HSE06 predicts that a pair made of a Cl atom occupying an O lattice site and a missing O atom in monoclinic zirconium dioxide in No. 14 (charge 0, spin 1/2, on the O site with 3 Zr at a mean 2.09 Å and the O site with 3 Zr at a mean 2.09 Å, about C1 symmetry, nucleus: Cl with 4 Zr at 2.42 to 3.11 Å and 2 O at 2.69 to 2.71 Å, part of the defect, 2.42 Å from the atom with the most spin) has a ³⁵Cl nuclear quadrupole coupling constant e²qQ/h of 11.1 MHz, a nuclear quadrupole coupling asymmetry η of 0.53, a spin density integrated over the atom's Voronoi cell of 0.034 electrons and a d contribution to the site's PAW-sphere spin magnetisation of 0.008 electrons.